Crystal; Space group; Functional; Remark; Shear modulus (Hill average) [GPa]; Young's modulus (Hill average) [GPa]; Elastic constant C11 [GPa]; Elastic constant C12 [GPa]; Elastic constant C13 [GPa]; Elastic constant C33 [GPa]
CuFe2IO6; No. 146; SevenNet-0 (machine-learned potential); doubtful: the cell is unstable against strain in DFT; 31.59; 84.48; 142.5; 97.04; 47.66; 123.7